Calculated properties

| compound | system | method | remark | log10 of the uptake rate ratio of Mo(110) to Ta2O5 at 250 °C | log10 of the uptake rate ratio of Mo(110) to Ta2O5 at 400 °C | log10 of the uptake rate ratio of Mo(110) to Ta2O5 at 550 °C |
|---|---|---|---|---|---|---|
| pristine Mo(110) compared to a-Ta2O5 with a surface OH density of 4.7 per nm² | initial uptake of MoOCl4 with no inhibitor, p_precursor = 10 Pa | transition-state theory on r2SCAN+rVV10 (no better than guessing on published processes) | this method missed its lab check on sticking probabilities; first steps on ideal surfaces, not a film's selectivity; one patch of a glass that a learned potential made; the slab has a lower form; this approach missed its lab check on selectivity; uptake on Mo(110) may be too high | 0.0 | 0.0 | 0.0 |